DFT results

trimagnesium diantimonide (P-3m1), holes by HSE06 with spin–orbit coupling => thermoelectric power (TEP) at 600 K with doping of 1e+18 per cubic centimetre 327 μV/K, thermoelectric power (TEP) at 600 K with doping of 1e+19 per cubic centimetre 274 μV/K, thermoelectric power (TEP) at 600 K with doping of 1e+20 per cubic centimetre 113 μV/K
MoTe4Br (P-1), electrons by r²SCAN with spin–orbit coupling (remark: The undoped crystal's own electrons and holes change the coefficient by 10 μV/K or more up to 10¹⁸ per cm³ at 900 K, and the second set's often at heavier doping and lower temperature too. Those values hang on the gap, and on giving electrons and holes the same relaxation time. r2SCAN usually makes a gap too narrow. HSE06 gives these bands a gap of 1.29 eV) => thermoelectric power (TEP) at 600 K with doping of 1e+18 per cubic centimetre -635 μV/K, thermoelectric power (TEP) at 600 K with doping of 1e+19 per cubic centimetre -438 μV/K, thermoelectric power (TEP) at 600 K with doping of 1e+20 per cubic centimetre -247 μV/K, thermoelectric power (TEP) at 600 K with doping of 1e+21 per cubic centimetre -81 μV/K
BiPd2O4 (P-1), electrons as charge carriers by HSE06 with spin–orbit coupling => thermoelectric power (TEP) at 600 K with doping of 1e+18 per cubic centimetre 70 μV/K, thermoelectric power (TEP) at 600 K with doping of 1e+19 per cubic centimetre -352 μV/K, thermoelectric power (TEP) at 600 K with doping of 1e+20 per cubic centimetre -305 μV/K, thermoelectric power (TEP) at 600 K with doping of 1e+21 per cubic centimetre -127 μV/K
selenium monosulfide (C2), electrons as charge carriers by HSE06 with spin–orbit coupling => thermoelectric power (TEP) at 600 K with doping of 1e+18 per cubic centimetre -700 μV/K, thermoelectric power (TEP) at 600 K with doping of 1e+19 per cubic centimetre -502 μV/K, thermoelectric power (TEP) at 600 K with doping of 1e+20 per cubic centimetre -306 μV/K, thermoelectric power (TEP) at 600 K with doping of 1e+21 per cubic centimetre -130 μV/K
BaYCuS3 (Cmcm), electrons by HSE06 with spin–orbit coupling => thermoelectric power (TEP) at 600 K with doping of 1e+18 per cubic centimetre -515 μV/K, thermoelectric power (TEP) at 600 K with doping of 1e+19 per cubic centimetre -319 μV/K, thermoelectric power (TEP) at 600 K with doping of 1e+20 per cubic centimetre -141 μV/K
beryllium diphosphide (C2/c), holes by r²SCAN with spin–orbit coupling (remark: The undoped crystal's own electrons and holes change the coefficient by 10 μV/K or more up to 10¹⁸ per cm³ at 900 K, and the second set's often at heavier doping and lower temperature too. Those values hang on the gap, and on giving electrons and holes the same relaxation time. r2SCAN usually makes a gap too narrow. HSE06 gives these bands a gap of 1.53 eV) => thermoelectric power (TEP) at 600 K with doping of 1e+18 per cubic centimetre 589 μV/K, thermoelectric power (TEP) at 600 K with doping of 1e+19 per cubic centimetre 392 μV/K, thermoelectric power (TEP) at 600 K with doping of 1e+20 per cubic centimetre 210 μV/K, thermoelectric power (TEP) at 600 K with doping of 1e+21 per cubic centimetre 81 μV/K
α-anhydrous magnesium chloride, holes by HSE06 with spin–orbit coupling => thermoelectric power (TEP) at 600 K with doping of 1e+18 per cubic centimetre 707 μV/K, thermoelectric power (TEP) at 600 K with doping of 1e+19 per cubic centimetre 509 μV/K, thermoelectric power (TEP) at 600 K with doping of 1e+20 per cubic centimetre 314 μV/K, thermoelectric power (TEP) at 600 K with doping of 1e+21 per cubic centimetre 141 μV/K
Ag4TeO5 (I4/m), electrons as charge carriers by HSE06 with spin–orbit coupling => thermoelectric power (TEP) at 600 K with doping of 1e+18 per cubic centimetre -491 μV/K, thermoelectric power (TEP) at 600 K with doping of 1e+19 per cubic centimetre -296 μV/K, thermoelectric power (TEP) at 600 K with doping of 1e+20 per cubic centimetre -124 μV/K
BaSrCaSeO6 (F-43m), holes by r²SCAN with spin–orbit coupling => thermoelectric power (TEP) at 600 K with doping of 1e+18 per cubic centimetre 825 μV/K, thermoelectric power (TEP) at 600 K with doping of 1e+19 per cubic centimetre 627 μV/K, thermoelectric power (TEP) at 600 K with doping of 1e+20 per cubic centimetre 428 μV/K, thermoelectric power (TEP) at 600 K with doping of 1e+21 per cubic centimetre 232 μV/K
Ba3Sn2O7 (I4/mmm), electrons as charge carriers by r²SCAN with spin–orbit coupling => thermoelectric power (TEP) at 600 K with doping of 1e+18 per cubic centimetre -468 μV/K, thermoelectric power (TEP) at 600 K with doping of 1e+19 per cubic centimetre -274 μV/K, thermoelectric power (TEP) at 600 K with doping of 1e+20 per cubic centimetre -111 μV/K
eulytite (bismuth orthosilicate), electrons as charge carriers by r²SCAN with spin–orbit coupling => thermoelectric power (TEP) at 600 K with doping of 1e+18 per cubic centimetre -755 μV/K, thermoelectric power (TEP) at 600 K with doping of 1e+19 per cubic centimetre -556 μV/K, thermoelectric power (TEP) at 600 K with doping of 1e+20 per cubic centimetre -358 μV/K, thermoelectric power (TEP) at 600 K with doping of 1e+21 per cubic centimetre -159 μV/K
CaAg2Te2 (P-3m1), holes by HSE06 with spin–orbit coupling => thermoelectric power (TEP) at 600 K with doping of 1e+18 per cubic centimetre 522 μV/K, thermoelectric power (TEP) at 600 K with doping of 1e+19 per cubic centimetre 332 μV/K, thermoelectric power (TEP) at 600 K with doping of 1e+20 per cubic centimetre 181 μV/K, thermoelectric power (TEP) at 600 K with doping of 1e+21 per cubic centimetre 57 μV/K